DFT results

RPBE on rescaled r²SCAN geometries predicts that one H atom captured by the Nb monovacancy in NbSi2 (niobium disilicide) [P6222] (H with 2 Si and 1 Nb neighbors) (remark: not checked against measurements) has a binding energy Eb between the vacancy and the H interstitial (zero-point vibrations omitted, positive if binding is favourable) of 0.47 eV and a H–vacancy binding energy (relative to interstitial H, positive for attraction, with r2SCAN ZPE correction) of 0.49 eV.

DFT-r2SCAN gives one H atom captured by the Si monovacancy in NiSi2 (nickel disilicide) [Fm-3m] (H with 1 Ni and 1 Si neighbors) (remark: not checked against measurements) a binding energy Eb between the vacancy and the H interstitial (zero-point vibrations omitted, positive if binding is favourable) of 1.23 eV and a vacancy trapping energy of interstitial hydrogen with zero-point correction (positive when trapping is favorable) of 1.18 eV.

PBEsol on rescaled r²SCAN geometries predicts that one H atom captured by the Ta monovacancy in TiTaN2 [I41/amd] (H coordinated to 1 N, one Ti atom shifted from its own site onto the Ta sublattice) (remark: not checked against measurements; the real crystal is probably full of vacancies, unlike this ideal one; the lone vacancy reconstructs, with one Ti atom moved from its own site to a site of Ta) has a binding energy Eb between the vacancy and the H interstitial (zero-point vibrations omitted, positive if binding is favourable) of 1.68 eV and a H–vacancy binding energy (relative to interstitial H, positive for attraction, with r2SCAN ZPE correction) of 1.66 eV.